Compound	Case	Functional	Remark	Result
regular Si–O bond near the interface between amorphous SiO2 and amorphous HfO2 on top of it	1.3 Å into the amorphous SiO2 from interface 1, total charge 0, reaction: Si-O + H2 → Si-H + H-O	r2SCAN + harmonic transition-state theory	one path at one site in one model; only H's modes are counted; no tunnelling; not checked against measurements	k_H/k_D for the forward reaction at 125 °C 1.0; k_H/k_D for the forward reaction at 400 °C 1.4
F in an interstitial site of the Σ3 (112)[1-10] symmetric tilt boundary of CsCl-type NiAl	solute concentration per unit boundary area: 4.98 nm⁻²	PBEsol + Landauer transport	the same calculation in r2SCAN missed its lab check on pure metals' clean boundaries; the solute changed the boundary's structure; may not be converged	additional specific resistance due to the solute 0.716 fΩ m²; AR 0.996 fΩ m²; 1 − T̄ (T̄ = mean electron transmission probability) 51.1 %; Landauer G/A 0.5130 ×10¹⁵ S/m²